Simulation summary

Q: What does r²SCAN+rVV10 give for ZrRhAs (space group F-43m)?
A: The net magnetic moment μ is 0.0 Bohr magnetons per atom.

Q: What does GGA-PBEsol give for Al<sub>6</sub>Sr (space group P4<sub>2</sub>/mnm, no. 136)?
A: The net magnetic moment μ is 0.0 Bohr magnetons per atom.

Task: estimate the r²SCAN result for Ga<sub>2</sub>LiO<sub>6</sub>Ta (space group R3, no. 146).
Answer: net magnetic moment μ 0.0 Bohr magnetons per atom

Q: What does r²SCAN+rVV10 give for Ag<sub>2</sub>BeCl<sub>4</sub> (space group Fd-3m, no. 227)?
A: The net magnetic moment μ is 0.0 Bohr magnetons per atom.

Task: estimate the GGA-PBE result for Lu2NiSi (space group Amm2).
Answer: net magnetic moment μ 0.0 Bohr magnetons per atom

Q: What does r²SCAN+rVV10 give for Cs<sub>2</sub>CuHSe<sub>2</sub> (space group C2/m, no. 12)?
A: The net magnetic moment μ is 0.0 Bohr magnetons per atom.

Task: estimate the r²SCAN result for ZrGa2Al (space group P4/mmm).
Answer: net magnetic moment μ 0.0 Bohr magnetons per atom

Task: estimate the r²SCAN result for Pt<sub>2</sub>Y (space group P6<sub>3</sub>/mmc, no. 194).
Answer: net magnetic moment μ 0.0 Bohr magnetons per atom

Q: What does r²SCAN give for CoGe<sub>6</sub>Y<sub>2</sub> (space group Amm2, no. 38)?
A: The net magnetic moment μ is 0.0 Bohr magnetons per atom.

Task: estimate the r²SCAN+rVV10 result for Br<sub>2</sub>F<sub>4</sub>Pb<sub>3</sub> (space group P-3m1, no. 164).
Answer: net magnetic moment μ 0.0 Bohr magnetons per atom

Q: What does r²SCAN give for Ba<sub>3</sub>Cl<sub>2</sub>O<sub>5</sub>Tm<sub>2</sub> (space group I4/mmm, no. 139) (remark: 4f moments left out)?
A: The net magnetic moment μ is 0.0 Bohr magnetons per atom.

Task: estimate the r²SCAN result for PtReRh<sub>2</sub> (space group Pmma, no. 51).
Answer: net magnetic moment μ 0.0 Bohr magnetons per atom

Q: What does GGA-PBE give for N<sub>2</sub>ThY (space group R-3m, no. 166)?
A: The net magnetic moment μ is 0.0 Bohr magnetons per atom.

Q: What does r²SCAN give for CsNi<sub>2</sub>P<sub>2</sub>Zr (space group P-3m1, no. 164)?
A: The net magnetic moment μ is 0.0 Bohr magnetons per atom.

Q: What does GGA-PBE give for BrH<sub>3</sub>K<sub>2</sub>Si (space group R3m, no. 160)?
A: The net magnetic moment μ is 0.0 Bohr magnetons per atom.

Q: What does r²SCAN+rVV10 give for CuNSeTh (space group R-3m, no. 166)?
A: The net magnetic moment μ is 0.0 Bohr magnetons per atom.